We ran TASK on V_O + N near the interface of a-Al2O3 on a-InGaZn4O7 (6.4 Å into the a-InGaZn4O7 from interface 1) (remark: one site in one model; a metastable level in HSE06; the glass itself may hold the carrier; includes a wider rearrangement of the stack; the same calculation in HSE06 missed its lab check) and found that its transition level above valence band of amorphous InGaZn4O7 (+1/0) is 0.71 eV.

When O vacancy near the amorphous HfO2/amorphous InGaZn4O7 interface (d = 1.0 Å from interface 1 into a-HfO2, first shell 2 Hf / 1 Zn) is calculated with HISS (remark: one site in one model; one charge is only metastable; the defect moves or rebonds away from this site; not converged with the cell's size; a charge may be bound only by the small cell; a lower structure may be missing; the same calculation in HSE06 missed its lab check), the transition level above valence band of amorphous InGaZn4O7 (+2/+1) is 5.98 eV.